Computed values

tetragonal CaO6PbSn2 (space group P4mm) / DFT (PBEsol) / electron effective mass m*: 0.26 m₀
hexagonal lanthanum oxide, +1.5% biaxial strain parallel to (0001) / DFT (PBE) / electron effective mass m*: 1.39 m₀
trigonal potassium hexafluorogermanate, [0001] axis strained uniaxially by -1.5% / DFT (r2SCAN) / electron effective mass m*: 0.69 m₀
rhombohedral Cs4I12SnZr (space group R-3m), +1.5% biaxial strain parallel to (11-20) / DFT (PBE) / electron effective mass m*: 0.49 m₀
smithsonite (zinc carbonate), +1.5% biaxial strain parallel to (0001) / GLLB-SC / electron effective mass m*: 0.69 m₀
monoclinic ordered Sc0.25Ga0.5Al0.25N (space group Pm), [010] axis strained uniaxially by -2% / DFT (PBE) / electron effective mass m*: 0.28 m₀
orthorhombic CdInO4Sc (space group Imma) / DFT (PBE) / electron effective mass m*: 0.26 m₀
orthorhombic ordered Ba0.5Sr0.5F2 (space group Imma) / DFT (PBE) / electron effective mass m*: 0.54 m₀
monoclinic ordered Sc0.75In0.25N (space group C2/m), -1% biaxial strain parallel to (001) / DFT (LDA) / electron effective mass m*: 0.45 m₀
orthorhombic B2Ga2N3P (space group Pmm2), at p = 2 GPa / DFT (r2SCAN) / electron effective mass m*: 0.40 m₀
rhombohedral GeS4Sb2 (space group R3m) / r²SCAN+rVV10 (remark: doubtful: the gap is so narrow that the bands may be inverted) / electron effective mass m*: 0.28 m₀
orthorhombic LuNaO6Ti2 (space group Amm2) / AM05 (remark: doubtful) / electron effective mass m*: 1.88 m₀
Be3ZnO4 (space group Amm2), +3.6% shear strain between [001] and [010] / DFT (PBEsol) / electron effective mass m*: 0.47 m₀
orthorhombic ordered Al0.8In0.2N (space group Immm) / DFT (LDA) / electron effective mass m*: 0.37 m₀
monoclinic C2N4OY2 (space group C2/c), -0.5% biaxial strain parallel to (001) / DFT (PBE) (remark: doubtful) / electron effective mass m*: 1.73 m₀
Sr2BiNbO6 (space group Amm2) / AM05 / electron effective mass m*: 2.07 m₀
As5BiSe2Te7, free-standing 2D crystal, lattice fixed to that of BiSb5Se2Te7 / LAK / electron effective mass m*: 0.16 m₀
monoclinic ordered Ge1.5Si1.5N4 (space group Pm), [001] axis strained uniaxially by -2% / DFT (PBE) / electron effective mass m*: 0.37 m₀
AlGaMgO4 (space group R3m), +2.4% biaxial strain in the (11-20) plane / DFT (PBEsol) / electron effective mass m*: 0.30 m₀
trigonal Mg3S5SeZn3 (space group P3m1), [11-20] axis strained uniaxially by -1.5% / DFT (PBE) / electron effective mass m*: 0.20 m₀
PtZrTiS6, sheet, +3% biaxial strain in its plane / DFT (PBE) / electron effective mass m*: 1.08 m₀
tetragonal AlLa2O6Sc (space group P4/mmm), at p = 4 GPa / DFT (r2SCAN) / electron effective mass m*: 0.59 m₀
rhombohedral sodium indate (space group R-3m), uniaxial strain ∥ [11-20]: +2%, transverse dimensions constant / LAK / electron effective mass m*: 0.30 m₀
rhombohedral Cl6K2LiLu (space group R-3m) / DFT (LDA) / electron effective mass m*: 0.62 m₀